{"formula": "Ga3N7Sc3Y", "sg": "I4mm", "xc": "DFT-PBE", "atomic volume [Å^3/atom]": 11.4}
{"formula": "NiW", "sg": "R-3m", "xc": "DFT-PBEsol", "crystal density [g cm⁻³]": 15.08, "mean nearest-neighbour distance [Å]": 2.646, "a-axis length [Å]": 2.681, "c lattice constant [Å]": 12.88, "average of the 12 shortest interatomic distances from the W site [Å]": 2.663}
{"formula": "O2W", "case": "two-dimensional crystal", "xc": "revPBE", "mean 2D Young's modulus [N/m]": 224.9}
{"formula": "MoN2Ti", "sg": "P-6", "xc": "PET-OMat-S (machine-learned potential)", "Voigt–Reuss–Hill shear modulus [GPa]": 136.5, "E_VRH [GPa]": 352.9, "C11 [GPa]": 440.4, "C12 [GPa]": 221.1, "C13 [GPa]": 164.2, "C33 [GPa]": 581.6}